DFT results

CoAl (space group Pm-3m, #221), hydrostatic tensile loading by r2SCAN meta-GGA (remark: not checked against measurements; run without spin, though a magnetic state lies lower at the highest stress) => ideal hydrostatic tensile strength (first peak of the true stress) 33.9 GPa, engineering mean linear strain at the peak stress 16 %, ratio of the ideal strength to the triaxial modulus 3B 0.057
amorphous In-Zn oxide (In:Zn = 1:2), O atom (bonded to 1 In and 3 Zn at 1.97 to 2.10 Å), defect-free, quenched sample 5 by LAK on r2SCAN geometries (remark: such values missed their lab check; a learned potential made the glass) => quadrupole coupling C_Q of ¹⁷O -1.43 MHz
monoclinic HfO2, Ti_Hf-S_O pair, charge -1, spin 1/2, on the O site with 3 Hf at a mean 2.08 Å, about C1 symmetry, nucleus: S with 1 Ti at 2.31 Å and 2 Hf at 2.40 to 2.49 Å, part of the defect, 2.31 Å from the atom with the most spin by PBEsol on HSE06 geometries => quadrupole coupling eQVzz/h of ³³S -4.79 MHz, net spin on the atom (in its Voronoi cell) 0.018 electrons
CH3CH(CH3)OH* → CH3C(CH3)OH* + H* on Ir(111) at an hfac precoverage of 1.9 nm⁻², 1.61 nm² cell, hfac: hexafluoroacetylacetonate by rev-vdW-DF2 (remark: this method missed its lab check on clean surfaces' barriers; the barrier may be too low, as DFT didn't follow the whole path; any barrier to entering the layer is left out) => energy of the transition state relative to the gas-phase reactant -0.43 eV